formula & space group & case & method & remark & result \\
\hline
adsorbate-free RuAl(110) & - & ordered monolayer of the sulfonic acid C10H5F17O3S (R-SO3H → RSO3* + ½ H2, R = 1H,1H,2H,2H-perfluorodecyl), 2-molecule cell, 3.19 molecules/nm² & rev-vdW-DF2 & this kind of calculation missed its lab check; r2SCAN+rVV10's magnetism here may be an artefact; such changes were mostly too negative & work function difference (coated minus uncoated) 0.48 eV \\
GaAlSb$_2$ & No. 115 & fluorine interstitial defect (F$_{i}$), ordered alloy & r2SCAN+rVV10 with HSE06 band edges & a charge may not be stable; a lower state may be missing; spin-orbit coupling matters here, and is left out & transition level ε(1-/1+) measured from the VBM 0.07 eV; transition level ε(1-/1+) measured down from the CBM 1.02 eV \\
decomposition of adsorbed SiH(CH$_3$)$_3$ to adsorbed SiH(CH$_3$)$_2$ and adsorbed CH$_3$ on Mo(110) with 5.3 preadsorbed Br atoms per nm² & - & in-plane cell area 1.12 nm² & rev-vdW-DF2 & this method missed its lab check on clean surfaces' barriers; the layer rearranges into a higher form than its reference, and a lower one may exist; any barrier to entering the layer is left out; only an estimate, as no saddle converged & E$_{TS}$ relative to the gas-phase reactant 0.20 eV \\
InAlP$_2$ & No. 115 & gold on the indium site (Au$_{In}$) & r2SCAN with HSE06 band edges & - & max. stable charge state q 1 e; lowest stable net charge -2 e \\
clean C54 TiSi$_2$(001) surface & - & F atom (bonded to Ti, and to Ti of the surface; one of 2 alike) of intact adsorbed TiF4, θ = 0.64 nm⁻² & RPBE ΔSCF on r2SCAN+rVV10 geometries & not checked against measurements; the thin slab distorts; the surface is metastable, as it has a lower form & ΔBE(F 1s) vs. F bonded to Ti in TiF$_4$(g) (adsorbate-free surface work function Φ added) -4.27 eV \\
amorphous oxide of In and Zn in the atomic ratio 5:1 & - & In atom (bonded to 4 O; 3.70 Å from the defect) at interstitial H (charge -1; as H on metal; nearest metals In at 1.8 Å, In at 2.3 Å, In at 2.4 Å, In at 3.6 Å and In at 3.7 Å) & LAK on r2SCAN geometries & such values missed their lab check, which had only other elements; a learned potential made the glass; usually not the lowest form at this charge; includes a lasting rearrangement of the glass & ¹¹⁵In NMR quadrupolar coupling parameter C_Q 234 MHz \\
low quartz (SiO$_2$) & - & sulfur on the oxygen site adjacent to zirconium on the silicon site (S$_{O}$–Zr$_{Si}$), charge +3, spin 1/2, about C1 symmetry, nucleus: Zr with 6 O at 1.88 to 2.63 Å, part of the defect, 3.82 Å from the atom with the most spin & r2SCAN on HSE06 geometries & the isotropic part lacks core polarization; in a test radical the isotropic part was over 25% off the all-electron value & b(⁹¹Zr) (axial hf coupling, A∥ = a + 2b) -0.29 MHz \\
Bi_6 on single-layer MoSe$_2$ & - & unreacted with the surface & HSE06+D3(BJ)//r2SCAN+rVV10 & the same calculation in r2SCAN+rVV10 missed its lab check; the flat form isn't level & energy of the heaped or upright form relative to the flat-lying form -2.10 eV \\
otherwise H-covered Si(110) & - & reaction I* + H* → HI(g) (recombinative desorption) at two top atoms that face each other across a trough (Si-I and Si-H), 1.25 nm² cell & HSE06-D3(BJ)//r2SCAN+rVV10 & not checked against measurements & ΔE$_{rxn}$ (separated products) 3.32 eV \\
(110) surface of germanium with every outermost atom terminated by a single hydrogen atom & - & etch step (*Ge)(*GeH)2GeF + HCl(g) → (*GeH)2GeClF + *GeH (HCl breaking the Ge-Ge back bond), simulation cell of 1.36 nm² & RPBE//r2SCAN+rVV10 & not checked against measurements & reactant adsorption energy (negative if bound) -0.06 eV; E(product) − E(separated reactants) 0.13 eV \\
A-La$_2$O$_3$ & - & germanium on the lanthanum site (Ge$_{La}$), total magnetization (μB): 0 for q = -1, 1 for q = -2 & HSE & one charge is never the lowest (negative U); one vibration describes it poorly; the host also self-traps holes; such values missed their lab check & photoluminescence linewidth at 0 K for recombination of a valence-band hole with the defect in charge state -2 0.41 eV \\
HfO2 & Pca21 & Y on Hf's site next to a vacancy of O, charge 0, spin 1/2, on the O site with 3 Hf at a mean 2.10 Å, about C1 symmetry, nucleus: O with 4 Hf at 2.09 to 2.33 Å, 2.2 Å from the atom with the most spin & HSE & the electron may be partly the host's own & ¹⁷O hyperfine coupling (A$_{xx}$ + A$_{yy}$ + A$_{zz}$)/3 -16.2 MHz; ¹⁷O anisotropic HFCC A$_{aniso}$ (A∥ = A$_{iso}$ + 2A_aniso) -4.82 MHz; Voronoi spin population of the atom 0.075 electrons; PAW-sphere s spin population of the atom 0.002 electrons; N$_p$↑ − N$_p$↓ in the atom's PAW sphere 0.019 electrons \\
the gas-phase reaction Mo(cyclo[CH2CHCHCHCHCHCH])(CO)2 + Si(CH3)(OSiH3)3 → Mo(cyclo[CH2CHCHCHCHCHCH])(Si(OSiH3)3)(CH3)(CO)2 & - & second reactant: a molecular model of a methyl; surface modeled: a low-k organosilicate & ωB97X-D3(BJ) & - & entropy change from separated reactants to the transition state on the singlet potential energy surface at 298 K and 1 bar -238.2 J/(mol K); ZPE contribution to ΔH‡ relative to the separated reactants on the singlet surface 8.0 kJ/mol \\
cyclo[CCH$_2$CH$_2$CHCHCH$_2$CH$_2$CH] surface species on rhodium (100) & - & - & rev-vdW-DF2 & - & net Bader charge of the adsorbate -0.31 e; ΔΦ upon adsorption (1 adsorbate per 1.16 nm²) -1.06 eV; highest-frequency harmonic mode of the adsorbate 2988 1/cm \\
rutile TiO2 & P42/mnm & Ru on Ti's site, net spin 3 μB at charge +1 and 2 μB at charge 0, in a metastable form at charge +1 & HSE & depends on the cell's size & mass-weighted atomic displacement between the relaxed +1 and 0 charge states 2.21 amu^½ Å; max. atomic displacement, +1/0 0.08 Å \\
reaction SiH$_2$Cl$_2$* → SiHCl$_2$* + H* on Si-terminated CoSi$_2$(111) precovered with 1.8 PF$_3$ per nm² & - & in-plane cell area 1.12 nm² & rev-vdW-DF2 & this method missed its lab check on clean surfaces' barriers & forward activation barrier from the adsorbed reactant 0.59 eV; reverse activation energy relative to the separately adsorbed products 1.45 eV; E$_{TS}$ relative to the gas-phase reactant 0.16 eV \\
amorphous In-Ga-Zn oxide (In:Ga:Zn = 5:1:6) & - & In atom (with a share of the trapped electrons; neighbours O at 2.25, 2.26, 2.34, 2.34 and 2.43 Å; nearest metal Zn at 2.97 Å; 2.41 Å from the defect) at interstitial H (charge -1; as a hydroxyl; nearest metals Zn at 2.4 Å, In at 2.4 Å, Zn at 2.4 Å, In at 2.5 Å and Zn at 2.9 Å) & LAK ΔSCF on r2SCAN geometries & not checked against measurements; a learned potential made the glass; the structure isn't a minimum in HSE06; it may ionize in a larger cell; metals trap two of the electrons, and in HSE06 such forms are almost never as stable as charge +1; without the cell's charged background, about 0.2 eV higher per unit of positive charge & In 3d binding energy relative to the average for indium in the defect-free film -0.73 eV \\
the second transition state in the aqueous cleavage of the Si-H bond of Si(SiH3)2F-H (a cluster model of silicon) by acid hydrolysis with H3O⁺ & - & 3 further explicit waters, etchant at 1 mol/L, associative path; at this point: Si-H breaks and 2 H transfers & ωB97M-V/SMD//B3LYP-D4 & - & Wiberg bond index (WBI) for the Si-H bond to the departing group 0.38; IAO net charge q(Si) of the central atom 0.96 e; q$_{IAO}$(leaving H) -0.28 e \\
aqueous oxidation of the Si-Si bond of SiH(OSiH3)2-SiH3 (a cluster model of silicon's native oxide) by ClO⁻ & - & 3 more waters included explicitly, 1 mol dm⁻³ etchant, oxidation proceeds stepwise & r2SCAN-D4/SMD//B3LYP-D4 & this method missed its lab check; only the oxidant's O transfer was searched, and its Cl transfer may be much faster & overall free-energy barrier ΔG‡ (25 °C, largest climb from the reactants or any earlier minimum) 35.1 kJ/mol; log10 of the per-bond transition state theory rate in s⁻¹ at 25 °C in 1 M etchant 6.6 \\
TiB$_2$ & No. 191 & zirconium diffusion by exchange with a vacancy, occupying the Ti lattice site, associated with a missing Ti atom & PBEsol on r2SCAN geometries & not checked against measurements; activation energies built on it missed their lab check & migration barrier within the (001) plane 6.46 eV; upper-bound activation energy for migration in three dimensions 11.01 eV; highest transition-state energy among the impurity hops, referenced to the ground-state impurity–vacancy complex 6.46 eV \\
fluorinated (111) surface of cubic bixbyite Y$_2$O$_3$, 3.1 F atoms/nm² & - & reaction Y(NMe2)* + F* + Ga(NMe2)3(g) → Y(NMe2)2* + GaF(NMe2)2(g) at a top Y atom (originally bonded to 3 O and 3 F), surface area of 1.94 nm² per cell & RPBE//r2SCAN+rVV10 & not checked against measurements; a state may be metastable & energy change on ligand uptake 1.87 eV \\
amorphous In2O3 & - & O atom (bonded to 4 In; 2.94 Å from the defect) at interstitial H (charge -1; as a hydroxyl; nearest metals In at 2.6 Å, In at 2.7 Å, In at 2.9 Å, In at 3.2 Å and In at 3.2 Å) & LAK on r2SCAN geometries & such values missed their lab check; a learned potential made the glass; metals trap two of the electrons, and in HSE06 such forms are almost never as stable as charge +1; includes a lasting rearrangement of the glass & ¹⁷O quadrupole coupling C_Q (eQV_zz/h) 2.34 MHz \\
AlClI$_2$ on Al/Cu-terminated θ-CuAl$_2$(101) & - & - & rev-vdW-DF2 & some starts fell apart, so it may be short-lived & zero-point energy change on adsorption (ΔZPE) 0 eV; net Bader charge of the adsorbate -0.28 e; ΔΦ upon adsorption (1 adsorbate per 1.41 nm²) 0.32 eV; highest-frequency harmonic mode of the adsorbate 489 1/cm \\
β-Ga$_2$O$_3$ & - & sulfur on the oxygen site adjacent to an oxygen vacancy (S$_{O}$–V$_{O}$), 3-fold Ga-coordinated O site (mean distance 1.91 Å) and 3-fold Ga-coordinated O site (mean distance 1.91 Å), total magnetic moment 1 μB for q = +1 and 0 μB for q = 0, metastable configuration for q = 0 & HSE & one charge is never the lowest (negative U) & mass-weighted atomic displacement between the relaxed +1 and 0 charge states 5.30 amu^½ Å; max. atomic displacement, +1/0 0.53 Å \\